clean TiN(100) surface, surface Ti atom (bonded to 5 N, and to Cl of the adsorbate; 0.1 Å above the adsorbate-free surface's top heavy atom; one of 2 alike) beside the adsorbed product of the step TiCl3* → TiCl2* + Cl* (earlier: TiCl4 dissociates at its bond to Cl), adsorbate coverage of 0.86 per nm² by PBEsol ΔSCF on r2SCAN+rVV10 geometries (remark: its lab check passed, but had no case like this; the product may have lower forms) -> core-level Ti 2p3/2 binding-energy shift (relative to the substrate's own line) 0.48 eV
clean rutile-TiO2(110) slab, surface Ti atom (bonded to 5 O, and to O of the adsorbate; 1.3 Å below the adsorbate-free surface's top heavy atom; one of 2 alike) beside reacted hexafluoroacetylacetone (enol) (split into C5HF6O2 (on Ti) and H (on O)), adsorbate coverage of 0.87 per nm² by r2SCAN ΔSCF on r2SCAN+rVV10 geometries (remark: its lab check passed, but had no case like this; other products may be lower; less sure, as electrons probably drifted into a level that the hole pulls down; less sure for a transition metal in a compound) -> core-level Ti 2p3/2 binding-energy shift (relative to the substrate's own line) 0.19 eV, final-state (screening) part of the Ti 2p3/2 shift (relative to the substrate's own line) -0.05 eV